We ran ωB97M-V//ωB97X-D3(BJ) on the gas-phase dissociative electron attachment e⁻ + TaCl2Br2 → TaClBr2 + Cl⁻ (remark: not checked against measurements; a ground state's spin is unsure) and found that its thermochemical threshold energy at 0 K is 0.86 eV.

When an O atom (bonded to 1 In, 2 Ga and 1 Zn; 3.67 Å from the defect) at interstitial H (charge -1; as H on metal; nearest metals Zn at 1.7 Å, In at 1.8 Å, Ga at 3.0 Å, Zn at 3.0 Å and Ga at 3.5 Å) in melt-quenched amorphous InGaZnO₄ (quench rate 270 K/ps) is calculated with r2SCAN (remark: not checked against measurements; a learned potential made the glass; usually not the lowest form at this charge; without the cell's charged background, about 0.2 eV higher per unit of positive charge; with the core hole its sign may differ), the initial-state O 1s binding-energy shift (relative to its element's mean in the defect-free film) is -0.46 eV and the initial-state O 1s binding-energy shift (relative to the same atom without the defect) is -0.11 eV.

We ran HSE06-D3(BJ)//r2SCAN+rVV10 on a neutral Sn atom on Si's site in strained H:Si(001)-2×1 (ε_∥ = −1.5%) (2.29 nm² supercell) (remark: its k-points omit Γ, so the gap may be too wide) and found that its computed gap of the thin slab with its surface states (with Sn in the sixth atomic layer) is 1.69 eV, its highest occupied level of the slab (with Sn in the sixth atomic layer, relative to vacuum) is -5.20 eV, its lowest unoccupied level of the slab (with Sn in the sixth atomic layer, relative to vacuum) is -3.52 eV, its computed gap of the thin slab with its surface states (with Sn in the ninth atomic layer) is 1.68 eV, its highest occupied level of the slab (with Sn in the ninth atomic layer, relative to vacuum) is -5.20 eV and its lowest unoccupied level of the slab (with Sn in the ninth atomic layer, relative to vacuum) is -3.52 eV.

When AlHI2 adsorbed on Mo(110) is calculated with RPBE//rev-vdW-DF2 (remark: the same calculation in rev-vdW-DF2 missed its lab check on binding energies; a bond is so stretched that an adsorbate may be little more than its pieces; some starts fell apart, so it may be short-lived), the harmonic free energy of adsorption at 10 Pa (200 °C) is -1.50 eV, the harmonic free energy of adsorption at 10 Pa (300 °C) is -1.24 eV and the harmonic free energy of adsorption at 10 Pa (400 °C) is -0.97 eV.

When a Zr atom (bonded to 3 N and 5 C, and to O of the surface) of intact adsorbed ZrCp(NMe2)3 on amorphous HfO₂ with 6.7 OH groups/nm² (surface coverage 0.84 nm⁻²) is calculated with r2SCAN on r2SCAN+rVV10 geometries (remark: one small patch, and a learned potential made the glass; a bond of the surface opens), the Bader charge of Zr (ground state) is 2.36 e, the Bader charge of Zr (with the core hole, counting its charge) is 2.24 e and the adsorbate's gain of Bader electrons with the core hole (which overstates the charge transfer) is 0.17.

We ran rev-vdW-DF2 on the reaction RuCp2* → Ru(cyclo[CCHCHCHCH])(Cp)* + H* on Al-terminated RuAl(100) precovered with 22.3 Ru per nm² (surface cell area 1.61 nm²) (remark: this method missed its lab check on clean surfaces' barriers; the barrier may be far too high, as the path may not begin at the reactant's lowest pose; the program warned about an electronic state; the search may have missed a lower arrangement of the layer) and found that its energy of the transition state relative to the gas-phase reactant is -4.55 eV.

When distorted cubic TaN(100), bare, with adsorbed CH₃ (molecular adsorbate, areal density 0.65 nm⁻²) is calculated with rev-vdW-DF2 (remark: the thin slab distorts; the surface is metastable, as it has a lower form), the shortest bond from adsorbate C to surface Ta is 2.21 Å.

We ran PBE0-D3(BJ) on the gas-phase reaction Al(C2H5)I2 → Al(C2H5)I + I (remark: not checked against measurements) and found that its reaction enthalpy at 298 K is 333.0 kJ/mol and its reaction entropy at 298 K and 1 bar is 145 J/(mol K).

We ran RPBE//r2SCAN+rVV10 on the reaction C7H5O* + H2O → benzaldehyde + OH* at a full inhibitor layer of benzaldehyde (bound by benzaldehyde → C7H5O* + ½ H2; 2.5 per nm²) on clean Ru(0001) surface (1.57 nm² supercell) (remark: r2SCAN+rVV10 missed its lab check on layers' densities and losses; includes a rearrangement of the surface) and found that its activation barrier (from the adsorbed state) is 1.27 eV.

When the gas-phase dissociative electron attachment e⁻ + SbH2(iPr) → SbH(iPr) + H⁻ is calculated with B2GP-PLYP-D3(BJ)//ωB97X-D3(BJ) (remark: not checked against measurements), the thermochemical threshold energy at 0 K is 2.20 eV.

We ran PBEsol on HSE06 geometries on substitutional vanadium on the Si site in alpha-quartz silica (space group P3₂21) (charge -1, spin 1, about C2 symmetry, nucleus: Si with 4 O at 1.58 to 1.63 Å, 3.16 Å from the atom with the most spin, mean of 2 alike, the lower in isotropic coupling's size of 2 such) (remark: the isotropic part lacks core polarization) and found that its isotropic ²⁹Si hyperfine coupling a is -8.35 MHz and its axial ²⁹Si hyperfine coupling b (A∥ = a + 2b) is -0.74 MHz.

When a pair of neutral He and Co atoms in vacuum (lowest potential curve found, separated-atom asymptote set to zero) is calculated with scalar-relativistic Hartree-Fock (remark: not checked against measurements), the interaction energy (0.6 Å apart) is 71.07 eV, the interaction energy (0.7 Å apart) is 43.88 eV, the interaction energy (0.8 Å apart) is 27.88 eV, the interaction energy (0.9 Å apart) is 18.08 eV, the interaction energy (1 Å apart) is 12.01 eV and the interaction energy (1.1 Å apart) is 8.269 eV.

When gaseous BMe(NH2) (name: amido(methyl)boron) is calculated with binary-encounter-Bethe (BEB) theory on Hartree-Fock orbitals with an ωB97M-V threshold (remark: not checked against measurements), the total electron-impact ionization cross section at 50 eV is 7.26 Å², the total electron-impact ionization cross section at 70 eV is 7.63 Å², the total electron-impact ionization cross section at 100 eV is 7.37 Å², the total electron-impact ionization cross section at 200 eV is 5.79 Å², the total electron-impact ionization cross section at 500 eV is 3.37 Å² and the total electron-impact ionization cross section at 1000 eV is 2.04 Å².

When oxygen vacancy in amorphous indium–zinc oxide (In:Zn atomic ratio 1:3) (153-atom supercell, sample 3) is calculated with r2SCAN (remark: a learned potential made the glass; not checked against measurements), the mean energy over all O sites, relative to the most stable form found (charge +2, each only locally relaxed) is 1.62 eV and the standard deviation of the energy over all O sites (charge +2, each only locally relaxed) is 0.63 eV.

We ran PBE0-D3(BJ)//ωB97X-D3(BJ) on the gas-phase dissociative ionization e⁻ + BH2(OMe) → BH2 + OCH3⁺ (rearranged) + 2 e⁻ (remark: not checked against measurements) and found that its thermochemical threshold energy at 0 K is 13.16 eV.

When P42/nmc tetragonal Hf₀.₅Zr₀.₅O₂, Co on 6.25% of cation sites, compensating O vacancies on 3.12% of O sites (0 GPa, Hf₁₅Zr₁₅Co₂O₆₂ quasirandom supercell, single configuration) is calculated with r2SCAN+rVV10, the effective coordination number of Co is 4.9, the mean bond length of Co is 2.068 Å, the effective coordination number of Hf is 6.5, the mean bond length of Hf is 2.129 Å, the effective coordination number of Zr is 6.9 and the mean bond length of Zr is 2.157 Å.